Computed values

Formula  Symmetry  Case  Functional  Remark  Result
C$_3$Ca$_3$Se  Cmmm  -  HSE  -  calculated E$_g$^dir 1.099 eV; hole effective mass m$_h$* harmonically averaged over directions 0.831 mₑ
AsLiSr  P$\bar{6}$m2  -  PBEsol+D3  without LO-TO splitting  highest-frequency Γ mode without LO–TO splitting 418 cm^-1
Cu$_2$InLaO$_4$  P$\bar{3}$m1  -  SevenNet-0 (machine-learned potential)  without LO-TO splitting  highest-frequency Γ mode without LO–TO splitting 744 cm^-1
AuSn  P6/mmm  using the CuSn cell parameters  vdW-DF2  without LO-TO splitting  highest-frequency Γ mode without LO–TO splitting 215 cm^-1